The point defect Li_Au in InAuPtY (F-43m, #216) (1 in 8) was studied in GGA-PBEsol, where its DOS within ~0.4 eV of EF equals 0.463 states/eV per atom.
The point defect Ni_V in V2CaO4 (Cmcm, #63) (1 in 12) was studied in GGA-PBEsol (remark: doubtful: the cells may be in different spin or electronic states, so their differences needn't come from the stated change), where its DOS spin polarization near EF equals 0.59 %, its net spin magnetization integrated over the cell equals 3.88 Bohr magnetons and its maximum atom-resolved spin moment equals 1.394 Bohr magnetons.